{"formula": "gas-phase dissociative ionization e⁻ + GeMe2(SiH3) → GeMe(SiH3) + CH3⁺ + 2 e⁻", "xc": "ωB97M-V//ωB97X-D3(BJ)", "remark": "not checked against measurements", "0 K thermochemical threshold energy [eV]": 11.93}